We ran r2SCAN meta-GGA on an O atom (bonded to 3 Ga and 1 Zn; 3.29 Å from the defect) at an O vacancy (charge +2; the missing O was bonded to 3 Ga; nearest metals Ga at 1.9 Å, Ga at 2.6 Å, Ga at 2.8 Å, Ga at 3.0 Å and Ga at 3.0 Å) in gallium zinc oxide (amorphous, 5 Ga per 1 Zn) (remark: such values missed their lab check; a learned potential made the glass; includes a lasting rearrangement of the glass) and found that its NQCC C_Q for ¹⁷O is 5.03 MHz and its EFG asymmetry parameter η is 0.62.

When an O atom (neighbours Ga at 1.89 Å (which has 5 O), Zn at 1.96 Å (3 O), Zn at 1.97 Å (4 O), Zn at 2.02 Å (4 O); 2.76 Å from the defect) at an O vacancy holding one H (charge +1; as H on metal; the missing O was bonded to 1 Ga and 2 Zn; nearest metals Ga at 1.7 Å, Zn at 1.9 Å, Zn at 3.3 Å, Zn at 3.3 Å and Ga at 3.3 Å) in gallium zinc oxide (amorphous, 1 Ga per 2 Zn) is calculated with HSE06 on r²SCAN geometries (remark: such values missed their lab check; a learned potential made the glass), the NQCC C_Q for ¹⁷O is 3.14 MHz and the EFG asymmetry parameter η is 0.85.

We ran HSE06 on r²SCAN geometries on an O atom (bonded to 2 In and 1 Ga at 1.92 to 2.17 Å) in indium gallium oxide (amorphous, 2 In per 1 Ga) (sample 7, generated by quenching, no defect introduced) (remark: such values missed their lab check; a learned potential made the glass) and found that its NQCC C_Q for ¹⁷O is 4.75 MHz.

We ran LAK on r²SCAN geometries on an O atom (bonded to 2 Ga; 2.91 Å from the defect) at an O vacancy holding one H (charge -1; as H on metal; the missing O was bonded to 1 In and 2 Ga; nearest metals Ga at 1.4 Å, Ga at 1.6 Å, In at 2.4 Å, Ga at 2.8 Å and Ga at 3.4 Å) in indium gallium oxide (amorphous, 1 In per 5 Ga) (remark: such values missed their lab check; a learned potential made the glass; metals trap two of the electrons, and in HSE06 such forms are almost never as stable as charge +1) and found that its NQCC C_Q for ¹⁷O is 3.83 MHz.

When an O atom (bonded to 3 In and 1 Ga at 1.88 to 2.53 Å) in non-crystalline In–Ga–Zn oxide with [In]:[Ga]:[Zn] = 3:2:1 (sample 4, generated by quenching, no defect introduced) is calculated with r2SCAN meta-GGA (remark: such values missed their lab check; a learned potential made the glass), the NQCC C_Q for ¹⁷O is 2.06 MHz and the EFG asymmetry parameter η is 0.88.

We ran HSE06 on r²SCAN geometries on an O atom (bonded to 2 In, 1 Ga and 1 Zn; 2.70 Å from the defect) at an O vacancy with one H 2.4 Å away (charge -1; as H on metal; the missing O was bonded to 2 Ga and 1 Zn; the metals nearest to the vacant site are Zn at 1.4 Å, Ga at 1.4 Å, Ga at 2.0 Å, Zn at 3.4 Å and Zn at 3.7 Å) in a-InGaZnO4 (cooling rate 3 K/ps) (remark: such values missed their lab check; a learned potential made the glass; it may ionize in a larger cell; metals trap two of the electrons, and in HSE06 such forms are almost never as stable as charge +1) and found that its NQCC C_Q for ¹⁷O is 2.66 MHz.

We ran LAK on r²SCAN geometries on an O atom (bonded to 2 Ga and 1 Zn; 2.85 Å from the defect) at an O vacancy (charge 0; the missing O was bonded to 2 Ga and 1 Zn; nearest metals Ga at 1.4 Å, Ga at 1.6 Å, Zn at 2.4 Å, Ga at 3.1 Å and Ga at 3.3 Å) in amorphous Ga-Zn oxide (Ga:Zn = 2:1) (remark: such values missed their lab check; a learned potential made the glass) and found that its NQCC C_Q for ¹⁷O is 4.74 MHz.

We ran HSE06 on r²SCAN geometries on an O atom (bonded to 3 In and 1 Zn; 2.71 Å from the defect) at an O vacancy (charge 0; the missing O was bonded to 2 In and 2 Zn; nearest metals In at 1.6 Å, In at 1.9 Å, Zn at 2.3 Å, Zn at 2.7 Å and Zn at 2.9 Å) in amorphous In-Ga-Zn oxide (In:Ga:Zn = 5:1:6) (remark: such values missed their lab check; a learned potential made the glass; the sign means little, as η is near 1) and found that its NQCC C_Q for ¹⁷O is 1.48 MHz.

We ran HSE06 on r²SCAN geometries on an O atom (bonded to 1 In, 1 Ga and 2 Zn; 3.22 Å from the defect) at interstitial H (charge +1; as a hydroxyl; nearest metals Zn at 2.4 Å, Zn at 2.5 Å, In at 2.5 Å, Ga at 2.7 Å and In at 2.7 Å) in non-crystalline In–Ga–Zn oxide with [In]:[Ga]:[Zn] = 2:1:3 (remark: such values missed their lab check; a learned potential made the glass; includes a lasting rearrangement of the glass) and found that its NQCC C_Q for ¹⁷O is -2.76 MHz.

We ran r2SCAN meta-GGA on an O atom (bonded to 2 In and 2 Zn at 1.92 to 2.22 Å) in indium zinc oxide (amorphous, 1 In per 2 Zn) (sample 3, generated by quenching, no defect introduced) (remark: such values missed their lab check; a learned potential made the glass) and found that its NQCC C_Q for ¹⁷O is -1.50 MHz and its EFG asymmetry parameter η is 0.11.

When an O atom (of a hydroxyl; neighbours Ga at 1.94 Å (which has 5 O), Ga at 1.95 Å (5 O); H at 0.969 Å; 0.97 Å from the defect) at interstitial H (charge +1; as a hydroxyl; nearest metals Ga at 2.5 Å, Ga at 2.6 Å, Ga at 2.6 Å, Ga at 3.1 Å and Ga at 3.2 Å) in non-crystalline In–Ga–Zn oxide with [In]:[Ga]:[Zn] = 1:4:1 is calculated with HSE06 on r²SCAN geometries (remark: such values missed their lab check; a learned potential made the glass), the NQCC C_Q for ¹⁷O is -6.32 MHz and the EFG asymmetry parameter η is 0.69.

We ran r2SCAN meta-GGA on an O atom (bonded to 4 In; 3.95 Å from the defect) at interstitial H (charge -1; as a hydroxyl; nearest metals Ga at 2.5 Å, In at 2.6 Å, In at 2.6 Å, Ga at 2.6 Å and In at 3.1 Å) in non-crystalline In–Ga–Zn oxide with [In]:[Ga]:[Zn] = 3:1:1 (remark: such values missed their lab check; a learned potential made the glass; metals trap two of the electrons, and in HSE06 such forms are almost never as stable as charge +1) and found that its NQCC C_Q for ¹⁷O is 2.76 MHz and its EFG asymmetry parameter η is 0.60.

We ran r2SCAN meta-GGA on an O atom (bonded to 2 Ga and 2 Zn; 3.38 Å from the defect) at an O vacancy holding two H (charge +2; as one H on metal and a hydroxyl; the missing O was bonded to 2 Ga and 1 Zn; nearest metals Ga at 1.7 Å, Zn at 2.1 Å, Ga at 2.9 Å, Ga at 3.1 Å and Zn at 3.3 Å) in non-crystalline In–Ga–Zn oxide with [In]:[Ga]:[Zn] = 1:2:1 (remark: such values missed their lab check; a learned potential made the glass; includes a lasting rearrangement of the glass) and found that its NQCC C_Q for ¹⁷O is 2.21 MHz and its EFG asymmetry parameter η is 0.73.

We ran HSE06 on r²SCAN geometries on an O atom (of a hydroxyl; neighbours Zn at 1.99 Å (which has 5 O), In at 2.12 Å (5 O); H at 0.984 Å; 0.98 Å from the defect) at interstitial H (charge -1; as a hydroxyl; nearest metals Zn at 2.4 Å, Ga at 2.6 Å, In at 2.7 Å, In at 2.8 Å and Ga at 3.0 Å) in amorphous In-Ga-Zn oxide (In:Ga:Zn = 2:3:1) (remark: such values missed their lab check; a learned potential made the glass; it may ionize in a larger cell; metals trap two of the electrons, and in HSE06 such forms are almost never as stable as charge +1) and found that its NQCC C_Q for ¹⁷O is -5.16 MHz and its EFG asymmetry parameter η is 0.55.

When an O atom (bonded to 1 Ga and 3 Zn at 1.86 to 2.25 Å) in gallium zinc oxide (amorphous, 1 Ga per 1 Zn) (sample 7, generated by quenching, no defect introduced) is calculated with r2SCAN meta-GGA (remark: such values missed their lab check; a learned potential made the glass), the NQCC C_Q for ¹⁷O is 2.31 MHz and the EFG asymmetry parameter η is 0.53.

We ran r2SCAN meta-GGA on an O atom (bonded to 3 In at 2.00 to 2.10 Å) in amorphous In2O3 (defect-free, quenched sample 7) (remark: such values missed their lab check; a learned potential made the glass) and found that its NQCC C_Q for ¹⁷O is 5.24 MHz and its EFG asymmetry parameter η is 0.35.

We ran HSE06 on r²SCAN geometries on an O atom (bonded to 3 In, 1 Ga and 1 Zn; to 3 In and 1 Ga without the defect; 2.65 Å from the defect) at an O vacancy holding two H (charge 0; as two H on metals; the missing O was bonded to 3 In and 1 Zn; nearest metals In at 2.2 Å, Zn at 2.2 Å, In at 2.3 Å, In at 2.5 Å and Ga at 3.2 Å) in non-crystalline In–Ga–Zn oxide with [In]:[Ga]:[Zn] = 4:1:1 (remark: such values missed their lab check; a learned potential made the glass) and found that its NQCC C_Q for ¹⁷O is -2.07 MHz.

We ran r2SCAN meta-GGA on an O atom (bonded to 3 In; 3.91 Å from the defect) (the lower in coupling of 2 such) at interstitial H (charge -1; as a hydroxyl; nearest metals In at 2.5 Å, In at 2.6 Å, In at 2.6 Å, In at 2.8 Å and In at 2.9 Å) in indium zinc oxide (amorphous, 5 In per 1 Zn) (remark: such values missed their lab check; a learned potential made the glass; it may ionize in a larger cell; metals trap two of the electrons, and in HSE06 such forms are almost never as stable as charge +1) and found that its NQCC C_Q for ¹⁷O is 4.89 MHz and its EFG asymmetry parameter η is 0.57.

When an O atom (bonded to 1 In and 2 Ga; 3.43 Å from the defect) at an O vacancy with one H 4.3 Å away (charge -1; as H on metal; the missing O was bonded to 1 In and 2 Ga; the metals nearest to the vacant site are Ga at 1.6 Å, Ga at 1.7 Å, In at 1.8 Å, Ga at 2.7 Å and Ga at 4.2 Å) in amorphous In-Ga oxide (In:Ga = 1:1) is calculated with HSE06 on r²SCAN geometries (remark: such values missed their lab check; a learned potential made the glass; metals trap two of the electrons, and in HSE06 such forms are almost never as stable as charge +1), the NQCC C_Q for ¹⁷O is 4.04 MHz.

We ran HSE06 on r²SCAN geometries on an O atom (bonded to 4 In at 2.15 to 2.26 Å) in non-crystalline In–Ga–Zn oxide with [In]:[Ga]:[Zn] = 10:1:1 (sample 5, generated by quenching, no defect introduced) (remark: such values missed their lab check; a learned potential made the glass) and found that its NQCC C_Q for ¹⁷O is -1.40 MHz.

We ran HSE06 on r²SCAN geometries on an O atom (bonded to 4 Zn; 3.67 Å from the defect) at interstitial H (charge -1; as H on metal; nearest metals Zn at 1.6 Å, Zn at 1.8 Å, Zn at 3.1 Å, Zn at 3.2 Å and Ga at 3.3 Å) in gallium zinc oxide (amorphous, 1 Ga per 5 Zn) (remark: such values missed their lab check; a learned potential made the glass; usually not the lowest form at this charge) and found that its NQCC C_Q for ¹⁷O is 2.11 MHz.

When an O atom (bonded to 1 In and 2 Zn at 1.86 to 2.07 Å) in indium zinc oxide (amorphous, 1 In per 1 Zn) (sample 7, generated by quenching, no defect introduced) is calculated with HSE06 on r²SCAN geometries (remark: such values missed their lab check; a learned potential made the glass), the NQCC C_Q for ¹⁷O is 5.41 MHz.

When an O atom (bonded to 3 Ga; 2.63 Å from the defect) at an O vacancy holding one H (charge -1; as H on metal; the missing O was bonded to 2 In and 2 Ga; nearest metals In at 1.8 Å, Ga at 2.0 Å, In at 2.1 Å, Ga at 2.5 Å and Ga at 3.7 Å) in amorphous In-Ga oxide (In:Ga = 1:2) is calculated with HSE06 on r²SCAN geometries (remark: such values missed their lab check; a learned potential made the glass; metals trap two of the electrons, and in HSE06 such forms are almost never as stable as charge +1), the NQCC C_Q for ¹⁷O is 6.45 MHz.

When an O atom (bonded to 3 Zn; 3.12 Å from the defect) at interstitial H (charge -1; as a hydroxyl; nearest metals In at 2.5 Å, Zn at 2.5 Å, Zn at 2.6 Å, Zn at 2.6 Å and Zn at 2.7 Å) in indium zinc oxide (amorphous, 1 In per 3 Zn) is calculated with LAK on r²SCAN geometries (remark: such values missed their lab check; a learned potential made the glass; it may ionize in a larger cell; metals trap two of the electrons, and in HSE06 such forms are almost never as stable as charge +1; includes a lasting rearrangement of the glass), the NQCC C_Q for ¹⁷O is 3.33 MHz.